Calculated properties

Ca4ZnAl (space group P4/mmm) by LDA -> E$_{form}$ -0.2 eV/atom
CrHfAs2 (space group P-3m1), -1% biaxial strain in the (0001) plane by PET-OMat-S (machine-learned potential) -> volume per atom 18 Å³/atom
tetragonal GaTi$_2$Hf (space group P4/mmm) by TM -> volume per atom 17 Å³/atom
ScRu2RhB2 (space group Cmmm) by PET-OMat-S (machine-learned potential) -> E$_{form}$ -0.5 eV/atom
PbZn4SeTe4 (space group R3m) by AM05 -> hole conductivity effective mass (directional harmonic mean) 0.322 m_e
cubic NiInSb (space group F$\bar{4}$3m) by GGA-PBEsol -> calculated VBM–CBM gap 0.0 eV
Ag2CdGeSeTe3 (space group Cm) by SG4 -> compression modulus 43 GPa
orthorhombic Nb$_3$Ti$_3$Si$_4$ (space group Amm2) by SCAN (remark: doubtful: it includes the strain energy of another functional's geometry) -> E$_{form}$ -0.8 eV/atom
trigonal Cu$_2$Mg$_2$Ba$_3$P$_4$ (space group P$\bar{3}$m1) by WC (remark: without LO-TO splitting) -> highest optical phonon frequency at Γ 335 1/cm
tetragonal Sn$_2$Pb$_3$SeTe$_4$ (space group I4mm) by LDA -> minimum optical phonon frequency ω$_{min}$ at the Γ point (imaginary modes negative) -34.49 1/cm
monoclinic AuAgPt$_2$ (space group P2/m), +2% biaxial strain in the (001) plane by SOGGA (remark: without LO-TO splitting) -> highest optical phonon frequency at Γ 199 1/cm
NaAgSe (space group F-43m) by r²SCAN -> calculated min. direct gap 0.528 eV
L12 PdPt$_3$ by r2SCAN+SOC -> near-Fermi-level density of states (DOS, window half-width ≈ 0.2 eV) 1.499 states/eV per atom
rhombohedral Al$_4$CdAs$_4$Se (space group R3m) by r²SCAN (remark: without LO-TO splitting) -> highest optical phonon frequency at Γ 392 1/cm
monoclinic TiAg$_2$BaF$_8$ (space group P2/m) by r²SCAN -> lattice parameter along the a axis 4.524 Å, cell length b 7.608 Å, c lattice constant 5.509 Å, mass density 4.869 g cm⁻³, mean nearest-neighbour distance 2.103 Å, cell angle beta (conventional cell) 96.07 degrees
cubic SiGe$_2$P$_4$ (space group Fd$\bar{3}$m) by r²SCAN -> near-Fermi-level density of states (DOS, window half-width ≈ 0.4 eV) 0.440 states/eV per atom, maximum phonon frequency at Γ (simulation cell) 389.9 1/cm, formation energy referenced to the Fd$\bar{3}$m phases of Ge$_3$P$_4$ and Si$_3$P$_4$ 46.62 meV per atom